compound; system; functional; remark; result
amorphous SiCN:H dielectric whose H atomic fraction is 39% (represented by Si36N22C28H54); reaction Si-C + HF → Si-F + H-C of one molecule with one Si-C bond, at one 1.92 Å bond picked for a low transition state, with the attacked Si bonded to 2 N and 2 C, and the leaving C to 1 H and 3 Si at angles of 93°, 102° and 146° to the bond; PBE0-D3(BJ) on r2SCAN+rVV10 geometries; "barely checked against measurements; the glass is a bond-switching model; probably about 0.2 eV too low, to judge by coupled cluster on molecules"; "TS energy (relative to the isolated molecule and bare glass) 0.33 eV; E_act with respect to the molecule's most favorable state next to the bond 0.64 eV"
α-cristobalite SiO2(101) with 4.9 Si-H per nm²; reaction Si-H* + BuSH → Si-SBu* + H2 (BuSH = butanethiol), 1.63 nm² cell; r2SCAN+rVV10; this method missed its lab check on barriers; "E_TS − E_IS, with the adsorbed state as initial state (IS) 1.95 eV; apparent barrier (transition state vs. separated reactants) 1.53 eV"